First-principles data

We ran r2SCAN meta-GGA on a dilute Y solute in TiFe [Pm-3m] and found that its enthalpy of solution of Y substituting for Ti is 2.31 eV, its enthalpy of solution of Y substituting for Ti at the solubility limit is 2.31 eV, its misfit volume of substitutional yttrium on the titanium sublattice is 9.9 Å³ and its Eb(Y_Ti–vacancy) is 0.46 eV.